Crystal	Case	Method	Remark	ΔE_diss(0 K) [eV]
the gas-phase dissociation Mo(dmae)⁺ → Mo⁺ + dmae	dmae: 2-dimethylaminoethoxo	ωB97M-V//ωB97X-D3(BJ)	not checked against measurements	4.92
gas-phase release of a singly charged bromine cation from RuCl2Br2⁺ to form RuCl2Br	-	ωB97M-V//ωB97X-D3(BJ)	not checked against measurements	4.01
the gas-phase dissociation TeH(SMe)⁻ → TeH + SMe⁻	-	ωB97M-V//ωB97X-D3(BJ)	not checked against measurements	1.03
gas-phase dissociation InMe3(OH2)⁺ → InMe2(OH2)⁺ + CH3	-	ωB97M-V//ωB97X-D3(BJ)	not checked against measurements	0.42